Relaxed structures from a DFT study of Fe on Si's site at the C core of the 90° Shockley partial in SiC (F-43m)

They can include metastable forms and reference structures, such as a clean host or a free molecule. Learned potentials proposed many of the starting structures, and made any amorphous part.

The defect in the dipole's cell (C288FeSi287, charge -2, net moment 2 μB), relaxed in r2SCAN:
576
Lattice="15.0888 -15.1411 0.0158 16.9147 15.1411 -0.0209 0 0 12.3218" pbc="T T T"
C 8.446 -7.87 0.012
C 15.642 -5.364 0.005
C 20.921 -5.391 0.005
Si 22.694 -4.795 0.02
Si 6.601 -4.693 0.009
Si 17.429 -4.733 0.004
C 22.741 -2.926 0.019
C 27.829 -2.905 0.007
C 6.524 -2.801 0.004
C 17.535 -2.847 0.001
Si 2.871 -2.196 0.009
Si 14.034 -2.196 0.002
C 2.612 -0.308 0.03
C 14.298 -0.312 0.004
Si 0.805 0.323 0.002
Si 6.051 0.361 0.015
C 16.286 2.213 0
C 27.277 2.179 -0.003
Si 18.093 2.839 -0.001
Si 12.83 2.898 0
C 18.161 4.734 0.002
C 23.562 4.689 0.02
C 12.87 4.765 0.005
Si 19.961 5.348 0.007
Si 25.359 5.342 0.003
Si 14.634 5.377 0.002
C 9.339 7.24 -0.003
C 14.637 7.257 0.005
C 19.971 7.252 0.002
Si 11.102 7.856 0.018
Si 16.402 7.888 -0.001
Si 21.76 7.887 0.005
C 11.074 9.719 0.046
C 16.361 9.776 -0.006
C 21.731 9.792 -0.006
Si 12.817 10.364 0.005
Si 18.126 10.409 -0.009
C 18.027 12.299 -0.017
Si 14.455 12.914 -0.019
Si 10.918 0.497 0.138
Si 23.59 2.742 0.087
Si 24.496 -2.31 0.157
C 25.043 -0.495 0.487
Si 8.819 0.502 1.164
C 26.522 -0.475 1.299
C 9.409 -2.731 1.447
C 13.053 -12.93 1.542
Si 14.812 -12.293 1.547
C 14.739 -10.404 1.546
C 20.031 -10.369 1.529
Si 11.141 -9.782 1.548
Si 16.505 -9.771 1.546
C 11.139 -7.87 1.544
C 16.489 -7.887 1.544
C 21.774 -7.886 1.538
Si 18.257 -7.253 1.543
Si 12.933 -7.244 1.546
C 18.284 -5.378 1.544
C 7.55 -5.293 1.545
C 12.968 -5.346 1.546
Si 20.057 -4.764 1.547
Si 9.368 -4.658 1.507
Si 14.771 -4.725 1.545
C 20.132 -2.896 1.541
C 14.878 -2.836 1.547
Si 26.926 -2.314 1.549
Si 16.696 -2.203 1.541
Si 11.34 -2.149 1.525
C 22.185 -0.48 1.507
C 16.941 -0.318 1.527
Si 18.775 0.305 1.503
Si 30.16 0.317 1.509
C 3.261 2.228 1.531
C 13.653 2.222 1.541
C 18.975 2.197 1.53
C 8.452 2.317 1.464
Si 15.434 2.849 1.541
Si 20.821 2.787 1.537
Si 26.279 2.775 1.547
Si 4.984 2.903 1.515
Si 10.205 2.945 1.524
C 15.501 4.739 1.542
C 20.859 4.702 1.543
C 26.275 4.708 1.534
C 10.222 4.794 1.538
Si 6.698 5.4 1.507
Si 11.993 5.382 1.544
Si 17.283 5.366 1.541
C 17.293 7.26 1.54
C 22.671 7.254 1.546
Si 13.747 7.876 1.545
Si 19.075 7.888 1.539
C 13.709 9.754 1.545
C 19.041 9.787 1.534
Si 15.457 10.398 1.534
Si 20.821 10.43 1.533
C 15.362 12.284 1.52
Si 17.101 12.932 1.52
C 16.879 14.823 1.516
Si 23.544 -7.293 1.551
Si 7.547 -7.228 1.556
C 23.534 -5.449 1.561
Si 25.276 -4.822 1.623
C 3.822 -2.812 1.553
Si 21.908 -2.308 1.56
Si 5.609 -2.144 1.566
C 5.335 -0.256 1.611
C 11.761 -0.297 1.589
Si 3.479 0.343 1.561
Si 13.508 0.329 1.56
C 24.492 2.186 1.634
Si 22.669 5.322 1.565
C 11.988 7.245 1.554
C 25.231 -2.98 1.71
Fe 24.041 0.166 1.985
C 9.096 -0.276 2.892
Si 8.602 -2.104 3.02
C 29.259 -0.33 3.006
Si 21.389 0.239 3.024
Si 27.364 0.283 2.96
Si 7.582 2.946 3.013
C 7.582 4.799 3.041
Si 14.449 12.923 3.049
C 15.715 -12.926 3.086
Si 17.464 -12.286 3.09
C 12.056 -10.415 3.086
C 17.395 -10.404 3.085
Si 13.835 -9.778 3.086
Si 19.149 -9.761 3.08
C 8.445 -7.875 3.094
C 13.824 -7.884 3.084
C 19.129 -7.892 3.082
Si 15.606 -7.254 3.084
Si 20.893 -7.276 3.081
Si 10.239 -7.224 3.081
C 15.642 -5.367 3.084
C 20.897 -5.424 3.088
C 10.257 -5.298 3.069
Si 22.664 -4.845 3.099
Si 12.081 -4.7 3.085
Si 17.427 -4.735 3.083
Si 6.653 -4.636 3.091
C 22.655 -3.029 3.106
C 17.529 -2.851 3.081
C 27.832 -2.893 3.092
C 12.164 -2.803 3.095
C 6.644 -2.668 3.09
Si 2.863 -2.198 3.086
Si 14.026 -2.189 3.09
Si 19.322 -2.228 3.077
C 2.62 -0.306 3.084
C 14.301 -0.308 3.111
C 19.558 -0.342 3.055
Si 0.817 0.324 3.067
Si 10.872 0.348 3.091
Si 16.111 0.321 3.085
C 21.69 2.139 3.091
C 11.02 2.239 3.059
C 16.293 2.212 3.078
C 27.251 2.178 3.06
C 5.824 2.35 3.066
Si 23.58 2.724 3.149
Si 18.099 2.836 3.072
Si 29.032 2.825 3.058
Si 12.797 2.854 3.076
C 12.85 4.737 3.083
C 18.167 4.734 3.077
C 23.558 4.681 3.126
Si 25.358 5.334 3.079
Si 9.345 5.398 3.073
Si 14.624 5.363 3.081
Si 19.968 5.35 3.08
C 9.338 7.25 3.082
C 14.63 7.247 3.083
C 19.981 7.262 3.078
Si 11.105 7.852 3.098
Si 16.398 7.882 3.079
Si 21.775 7.902 3.082
C 11.084 9.704 3.122
C 16.358 9.772 3.073
C 21.762 9.83 3.073
Si 12.816 10.367 3.088
Si 18.122 10.406 3.071
C 18.021 12.296 3.061
Si 6.016 0.5 3.214
Si 24.315 -2.29 3.277
C 23.734 -0.55 3.939
Si 8.109 0.509 4.249
C 22.232 -0.514 4.484
C 26.706 -0.378 4.544
C 8.441 2.319 4.548
C 13.041 -12.935 4.619
Si 14.807 -12.299 4.625
C 14.736 -10.409 4.627
C 20.03 -10.366 4.629
Si 11.149 -9.777 4.626
Si 16.503 -9.773 4.626
C 11.14 -7.87 4.621
C 16.486 -7.889 4.625
C 21.778 -7.884 4.621
Si 18.255 -7.256 4.623
Si 23.547 -7.285 4.638
Si 7.545 -7.23 4.634
Si 12.934 -7.245 4.623
C 12.969 -5.351 4.621
C 18.279 -5.382 4.625
C 23.542 -5.435 4.647
C 7.549 -5.297 4.631
Si 20.051 -4.771 4.625
Si 9.364 -4.661 4.621
Si 14.772 -4.728 4.624
C 20.114 -2.906 4.629
C 3.805 -2.831 4.62
C 14.882 -2.842 4.624
C 9.402 -2.733 4.618
Si 21.878 -2.338 4.629
Si 26.943 -2.268 4.625
Si 16.695 -2.204 4.621
Si 5.574 -2.145 4.626
C 16.942 -0.32 4.621
Si 3.417 0.335 4.643
Si 13.444 0.34 4.646
Si 18.75 0.309 4.599
Si 30.142 0.313 4.564
C 3.255 2.228 4.62
C 13.643 2.223 4.62
C 18.961 2.201 4.615
Si 15.432 2.845 4.617
Si 20.796 2.806 4.613
Si 26.337 2.81 4.633
Si 4.98 2.909 4.618
Si 10.2 2.9 4.598
C 15.499 4.736 4.62
C 20.849 4.714 4.624
C 26.283 4.717 4.618
C 10.218 4.766 4.608
Si 22.656 5.335 4.639
Si 6.7 5.399 4.593
Si 11.988 5.371 4.624
Si 17.282 5.362 4.618
C 11.986 7.238 4.635
C 17.292 7.256 4.618
C 22.667 7.261 4.627
Si 13.747 7.87 4.624
Si 19.073 7.883 4.617
C 13.711 9.746 4.622
C 19.037 9.78 4.611
Si 15.457 10.398 4.611
Si 20.815 10.421 4.611
C 15.362 12.289 4.595
Si 17.103 12.932 4.597
C 16.883 14.825 4.579
Si 25.295 -4.819 4.677
C 25.272 -2.974 4.727
Si 11.297 -2.152 4.651
C 5.162 -0.282 4.68
C 11.579 -0.268 4.693
C 24.567 2.149 4.748
Si 24.959 0.261 4.997
C 7.825 -0.283 5.96
C 10.27 -5.326 6.149
Si 8.321 -2.137 6.092
C 19.611 -0.341 6.118
C 29.355 -0.337 6.119
Si 21.474 0.248 6.07
Si 27.555 0.264 6.076
C 21.689 2.153 6.144
C 5.875 2.256 6.143
Si 7.591 2.932 6.101
C 7.581 4.787 6.127
Si 9.348 5.385 6.147
C 18.027 12.299 6.142
Si 14.463 12.91 6.138
C 15.71 -12.926 6.167
Si 17.458 -12.284 6.17
C 12.055 -10.413 6.168
C 17.396 -10.398 6.167
Si 13.835 -9.776 6.168
Si 19.148 -9.743 6.162
C 8.443 -7.878 6.175
C 13.822 -7.882 6.166
C 19.136 -7.872 6.163
Si 15.605 -7.252 6.166
Si 20.906 -7.255 6.162
Si 10.24 -7.238 6.162
C 15.64 -5.365 6.166
C 20.925 -5.385 6.168
Si 22.699 -4.786 6.184
Si 6.6 -4.694 6.169
Si 12.09 -4.713 6.161
Si 17.426 -4.734 6.165
C 22.751 -2.906 6.19
C 27.839 -2.913 6.162
C 6.523 -2.801 6.165
C 12.194 -2.823 6.161
C 17.527 -2.847 6.165
Si 2.871 -2.196 6.168
Si 14.033 -2.197 6.163
Si 19.323 -2.222 6.158
C 2.613 -0.308 6.189
C 14.297 -0.313 6.164
Si 0.807 0.322 6.16
Si 16.099 0.322 6.153
Si 6.051 0.361 6.176
C 16.286 2.212 6.159
C 27.27 2.16 6.162
C 11.076 2.344 6.153
Si 18.092 2.838 6.154
Si 23.543 2.756 6.221
Si 29.042 2.831 6.151
Si 12.831 2.897 6.16
C 18.161 4.733 6.16
C 23.55 4.686 6.187
C 12.871 4.764 6.165
Si 19.959 5.349 6.162
Si 25.351 5.332 6.16
Si 14.635 5.377 6.162
C 9.341 7.238 6.158
C 14.637 7.257 6.164
C 19.97 7.252 6.161
Si 11.104 7.854 6.178
Si 16.402 7.887 6.158
Si 21.759 7.887 6.164
C 11.078 9.715 6.203
C 16.361 9.776 6.153
C 21.73 9.792 6.154
Si 12.821 10.359 6.162
Si 18.126 10.408 6.15
Si 24.519 -2.308 6.316
Si 10.919 0.496 6.298
C 25.078 -0.491 6.8
Si 8.819 0.502 7.324
C 26.602 -0.49 7.487
C 9.408 -2.732 7.608
C 8.452 2.317 7.625
C 13.055 -12.933 7.702
Si 14.814 -12.294 7.707
C 14.739 -10.405 7.707
C 20.032 -10.369 7.69
Si 11.13 -9.801 7.709
Si 16.506 -9.769 7.706
C 11.129 -7.884 7.705
C 16.49 -7.885 7.705
C 21.776 -7.885 7.698
Si 12.928 -7.251 7.707
Si 23.547 -7.295 7.711
Si 7.545 -7.229 7.716
Si 18.26 -7.249 7.704
C 12.963 -5.352 7.707
C 18.288 -5.37 7.704
C 23.541 -5.45 7.72
C 7.549 -5.295 7.706
Si 20.063 -4.753 7.707
Si 9.367 -4.66 7.668
Si 14.768 -4.727 7.706
C 20.144 -2.872 7.703
C 3.821 -2.812 7.713
C 14.874 -2.837 7.71
Si 21.919 -2.274 7.716
Si 26.961 -2.328 7.714
Si 11.339 -2.15 7.686
Si 16.69 -2.203 7.704
Si 5.608 -2.144 7.727
C 22.163 -0.384 7.66
C 16.931 -0.318 7.693
Si 3.478 0.343 7.722
Si 13.508 0.329 7.721
Si 18.753 0.31 7.668
Si 30.172 0.314 7.665
C 3.262 2.228 7.692
C 13.654 2.221 7.702
C 18.965 2.199 7.693
Si 26.266 2.729 7.708
Si 15.435 2.849 7.702
Si 20.8 2.802 7.698
Si 4.984 2.903 7.676
Si 10.206 2.944 7.685
C 15.501 4.738 7.703
C 20.851 4.71 7.705
C 26.245 4.67 7.696
C 10.223 4.793 7.698
Si 22.657 5.33 7.725
Si 6.699 5.401 7.668
Si 11.994 5.38 7.704
Si 17.283 5.365 7.702
C 11.99 7.243 7.715
C 17.293 7.26 7.7
C 22.668 7.256 7.707
Si 13.748 7.874 7.706
Si 19.075 7.887 7.7
C 13.711 9.751 7.706
C 19.04 9.787 7.694
Si 15.459 10.396 7.694
Si 20.82 10.431 7.693
C 15.367 12.282 7.68
Si 17.105 12.931 7.681
C 16.886 14.822 7.674
Si 25.289 -4.834 7.781
C 5.334 -0.257 7.772
C 11.761 -0.297 7.75
C 24.382 2.113 7.814
C 25.26 -2.993 7.865
Si 23.91 0.234 8.033
C 9.096 -0.276 9.053
Si 27.412 0.27 9.113
C 15.716 -12.926 9.247
C 12.053 -10.418 9.246
C 17.396 -10.403 9.246
Si 13.834 -9.779 9.246
Si 19.15 -9.76 9.24
C 13.823 -7.885 9.245
C 19.131 -7.89 9.243
Si 15.606 -7.253 9.245
Si 20.894 -7.275 9.24
Si 10.237 -7.227 9.242
C 15.643 -5.366 9.245
C 20.901 -5.42 9.246
C 10.256 -5.3 9.23
Si 12.08 -4.702 9.246
Si 17.428 -4.732 9.244
C 22.672 -3.024 9.249
C 17.531 -2.848 9.242
Si 2.864 -2.198 9.247
Si 19.322 -2.223 9.241
Si 8.602 -2.104 9.181
C 2.62 -0.307 9.246
C 19.547 -0.336 9.223
C 29.286 -0.333 9.167
Si 0.818 0.323 9.229
Si 21.344 0.264 9.194
C 11.02 2.238 9.22
C 16.293 2.213 9.242
C 27.25 2.17 9.217
C 5.824 2.35 9.227
Si 18.097 2.838 9.24
Si 29.033 2.824 9.216
Si 7.582 2.945 9.174
Si 12.798 2.854 9.237
C 12.851 4.737 9.244
C 18.166 4.735 9.241
C 7.582 4.799 9.202
Si 25.353 5.332 9.244
Si 9.346 5.397 9.233
Si 14.624 5.363 9.243
Si 19.965 5.352 9.247
C 9.34 7.248 9.242
C 14.63 7.247 9.245
C 19.98 7.263 9.241
Si 16.398 7.882 9.241
Si 21.773 7.905 9.244
C 16.358 9.772 9.236
C 21.761 9.832 9.234
Si 18.122 10.406 9.233
C 18.022 12.296 9.223
Si 14.46 12.919 9.214
Si 17.465 -12.286 9.251
C 8.443 -7.879 9.254
Si 22.667 -4.848 9.252
Si 6.652 -4.636 9.252
C 27.845 -2.903 9.261
C 12.163 -2.804 9.257
C 6.643 -2.667 9.25
Si 14.025 -2.189 9.253
C 14.3 -0.308 9.275
Si 10.872 0.348 9.252
Si 16.108 0.322 9.252
C 21.666 2.155 9.262
Si 23.538 2.763 9.345
C 23.549 4.688 9.285
Si 11.108 7.848 9.26
C 11.089 9.698 9.285
Si 12.823 10.36 9.253
Si 24.353 -2.349 9.417
Si 6.015 0.499 9.375
C 23.845 -0.517 9.872
Si 8.109 0.509 10.409
C 22.314 -0.511 10.572
C 26.742 -0.37 10.686
Si 30.144 0.313 10.731
C 8.441 2.319 10.709
C 16.884 14.825 10.745
C 13.042 -12.934 10.778
Si 14.808 -12.298 10.785
C 14.737 -10.408 10.786
C 20.03 -10.366 10.79
Si 11.151 -9.775 10.788
Si 16.504 -9.772 10.786
C 11.141 -7.868 10.781
C 16.488 -7.888 10.785
C 21.777 -7.885 10.781
Si 18.257 -7.254 10.783
Si 23.547 -7.287 10.797
Si 7.545 -7.228 10.795
Si 12.935 -7.244 10.784
C 18.283 -5.378 10.785
C 23.542 -5.437 10.803
C 7.549 -5.296 10.791
C 12.97 -5.35 10.781
Si 20.057 -4.768 10.784
Si 25.295 -4.824 10.839
Si 9.365 -4.661 10.781
Si 14.774 -4.727 10.785
C 20.13 -2.897 10.782
C 3.805 -2.83 10.782
C 14.884 -2.841 10.785
C 9.401 -2.733 10.779
Si 21.903 -2.336 10.775
Si 26.946 -2.264 10.787
Si 11.297 -2.152 10.812
Si 16.698 -2.203 10.784
Si 5.574 -2.145 10.787
C 5.161 -0.282 10.841
C 16.945 -0.319 10.786
Si 3.416 0.335 10.805
Si 13.443 0.34 10.808
Si 18.754 0.311 10.776
C 3.254 2.228 10.781
C 13.642 2.223 10.782
C 18.962 2.203 10.784
Si 15.432 2.846 10.78
Si 20.796 2.806 10.798
Si 26.343 2.815 10.79
Si 4.98 2.908 10.779
Si 10.199 2.9 10.759
C 15.498 4.737 10.783
C 20.85 4.715 10.792
C 26.285 4.721 10.777
C 10.218 4.766 10.769
Si 22.657 5.341 10.811
Si 6.7 5.398 10.753
Si 11.988 5.371 10.786
Si 17.282 5.363 10.782
C 11.987 7.237 10.798
C 17.292 7.257 10.78
C 22.666 7.264 10.788
Si 13.747 7.869 10.787
Si 19.073 7.884 10.781
C 13.712 9.745 10.789
C 19.036 9.78 10.773
Si 15.458 10.398 10.776
Si 20.815 10.421 10.773
C 15.362 12.289 10.763
Si 17.104 12.933 10.762
C 25.268 -2.978 10.89
C 11.578 -0.268 10.855
C 24.567 2.152 10.88
Si 24.986 0.274 11.072
C 7.825 -0.282 12.121
Si 21.567 0.232 12.247
Si 27.538 0.284 12.236
C 15.709 -12.926 12.329
Si 17.457 -12.285 12.331
C 12.061 -10.405 12.328
C 17.395 -10.399 12.327
Si 13.838 -9.773 12.328
Si 19.147 -9.744 12.322
C 13.825 -7.879 12.326
C 19.134 -7.874 12.324
Si 15.607 -7.251 12.326
Si 20.904 -7.258 12.322
Si 10.243 -7.233 12.323
C 10.272 -5.322 12.309
Si 12.092 -4.71 12.322
C 12.195 -2.821 12.321
Si 19.337 -2.224 12.319
Si 8.321 -2.136 12.253
C 19.648 -0.345 12.273
C 29.341 -0.333 12.288
Si 16.1 0.323 12.316
C 21.722 2.14 12.312
C 5.875 2.256 12.304
C 11.075 2.344 12.314
Si 29.045 2.839 12.309
Si 7.591 2.932 12.262
C 7.58 4.787 12.288
Si 9.347 5.386 12.308
